DFT results

- single Ge vacancy in the near-interface region of Al$_{2}$O$_{3}$ on (001)-oriented Ge, in Ge, 3.3 Å from interface 1 (upper Ge(001) face in contact with Al$_{2}$O$_{3}$), site coordinated by 4 Ge: HISS (remark: one site in one model; shallow levels aren't counted; includes a wider rearrangement of the stack; the defect moves or rebonds away from this site; its rebonding leaves an atom further out short of a bond; a charge may be bound only by the small cell) ground-state charge state in the p-type limit (E$_{F}$ at the Ge VBM) 0.00 e, stable charge state at the Ge CBM -3 e
- an O vacancy with added H and F near the interface of GeO2 on Ge(001), 0.4 Å into the amorphous GeO2 from interface 1: HSE (remark: one site in one model; shallow levels aren't counted) ground-state charge state in the p-type limit (E$_{F}$ at the Ge VBM) 2 e, stable charge state at the Ge CBM 0.00 e